Simulation summary

At the HSE06 with spin–orbit coupling level, n-type carriers in O₃TiZn (space group R-3c) shows a highest power factor over relaxation time (300 K) of 41 ×10¹⁰ W/(m K² s), a highest power factor over relaxation time (600 K) of 78 ×10¹⁰ W/(m K² s) and a highest power factor over relaxation time (900 K) of 100 ×10¹⁰ W/(m K² s).